Q: What does HSEsol give for a (110)-oriented surface of tetragonal Ca3MgIn4 (P4/mmm) (7.9 Å film) (remark: doubtful: the cell's symmetry or starting geometry may have kept it from a lower structure)?
A: The density of states within about 0.2 eV of the Fermi level is 0.496 states/eV per atom.

Q: What does DFT (PBEsol) give for a (110) thin film of TiMnIrZn (about 8 Å thick)?
A: The density of states within about 0.2 eV of the Fermi level is 0.750 states/eV per atom, the spin polarisation near the Fermi level is -43.72 % and the largest spin moment on one atom is 3.466 μB.